Simulation summary

chlorine on Si sites in the tetragonal WSi$_2$(110) / N-terminated TiN(111) coincidence interface, one solute per 0.71 nm² of interface, lattice-matched at 4:9 surface cells with a 0.2° twist, mismatch strain of 1.2% and 0.4% taken up by TiN by r²SCAN (remark: not checked against measurements; an idealized interface, with no sites tried inside the TiN) -> segregation energy from a substitutional site in bulk WSi2 (negative if bound) (most stable site) -3.14 eV
arsenic substituting for silicon at the (211) twin boundary in C11b WSi$_2$, solute at the most compressed Si site of the GB, 1 atom per 0.85 nm² by r²SCAN (remark: not checked against measurements) -> segregation energy from a substitutional site in bulk WSi2 (negative if bound) -0.03 eV